Calculated properties

[rev-vdW-DF2 on r²SCAN+rVV10 geometries] single Ag atom on suspended graphene with a hexavacancy (one C6 ring missing) whose 6 rim atoms are each saturated with one H (remark: not checked against measurements): barrier to cross the sheet from its landing position = 1.32 eV
[rev-vdW-DF2 on r²SCAN+rVV10 geometries] single Cu atom on freestanding monolayer h-BN with one N vacancy (remark: not checked against measurements; leaving the opening costs more): activation energy for passing through the sheet from above, starting from the landing site = 2.45 eV, permeation barrier through the sheet from the lower side, relative to the adsorption site where the atom lands = 2.45 eV
[HSE06+rVV10 on r²SCAN+rVV10 geometries] one Al atom adsorbed on 2% biaxially tensile-strained free-standing pristine monolayer 1H-MoS2 (remark: not checked against measurements): barrier to cross the sheet from its landing position = 2.47 eV
[r²SCAN+rVV10] single Ga atom on freestanding pristine monolayer 1H-MoSe2 (remark: not checked against measurements): barrier to cross the sheet from its landing position = 3.15 eV
[rev-vdW-DF2 on r²SCAN+rVV10 geometries] single Zn atom on free-standing graphene with a six-atom vacancy (one ring removed) whose 6 edge atoms are substituted by O (remark: not checked against measurements): barrier to cross the sheet from its landing position = 0.54 eV
[HSE06-D3(BJ) on r²SCAN+rVV10 geometries] one H atom + free-standing SV graphene (one C vacancy) (remark: r2SCAN+rVV10 missed the one such barrier measured; only between two bound sites, not for getting free; leaving the opening costs more; partly strain, at r2SCAN+rVV10's lattice constant): Ea for sheet penetration from the landing site = 0.46 eV
[r²SCAN+rVV10] single Y atom on freestanding pristine monolayer 1T-SnS2 (remark: not checked against measurements; a lower path may be missing; a trap on the path costs more to leave): barrier to cross the sheet from its landing position = 2.19 eV
[rev-vdW-DF2 on r²SCAN+rVV10 geometries] one Pd atom on unsupported monolayer 1H-MoS2 with a 21.8° tilt boundary of pentagon-heptagon pairs, S-S bonded (remark: not checked against measurements; a trap on the path costs more to leave; assumes that the spin changes freely; leaving the opening costs more): barrier to cross the sheet from its landing position = 0.64 eV
[RPBE on r²SCAN+rVV10 geometries] W/1H-MoSe2 free-standing monolayer with a four-Se vacancy cluster made of two adjacent empty columns (one W atom) (remark: not checked against measurements; a trap on the path costs more to leave; leaving the opening costs more): barrier to cross the sheet from its landing position = 0.77 eV
[rev-vdW-DF2 on r²SCAN+rVV10 geometries] one Sr atom on a free-standing 1H-MoS2 sheet with an isolated Mo vacancy (remark: not checked against measurements; leaving the opening costs more): barrier to cross the sheet from its landing position = 1.00 eV
[r²SCAN+rVV10] Mn on free-standing pristine graphene under +4% biaxial strain (tensile) (remark: not checked against measurements; assumes that the spin changes freely): barrier to cross the sheet from its landing position = 5.63 eV
[HSE06+rVV10 on r²SCAN+rVV10 geometries] single Zn atom on freestanding pristine monolayer 1T-HfS2 (remark: not checked against measurements; may not be converged): barrier to cross the sheet from its landing position = 3.70 eV
[RPBE on r²SCAN+rVV10 geometries] one Sn atom on unsupported monolayer 1H-MoS2 with a 21.8° tilt boundary of pentagon-heptagon pairs, S-S bonded (remark: not checked against measurements; the top is a crossing of two electronic states; assumes that the spin changes freely): barrier to cross the sheet from its landing position = 1.97 eV
[HSE06+rVV10 on r²SCAN+rVV10 geometries] one Pt atom on free-standing monolayer h-BN with a 21.8° tilt boundary of pentagons and heptagons, with B-B bonds (remark: not checked against measurements): activation energy for passing through the sheet from above, starting from the landing site = 3.34 eV, permeation barrier through the sheet from the lower side, relative to the adsorption site where the atom lands = 3.33 eV
[RPBE on r²SCAN+rVV10 geometries] Cd (single atom) / free-standing 1L h-BN with tetravacancy (1 B + 3 adjacent atoms missing) (remark: not checked against measurements): barrier to cross the sheet from its landing position = 3.21 eV
[rev-vdW-DF2 on r²SCAN+rVV10 geometries] Zn/1H-WS2 free-standing monolayer with a four-S vacancy cluster made of two adjacent empty columns (one Zn atom) (remark: not checked against measurements): barrier to cross the sheet from its landing position = 2.09 eV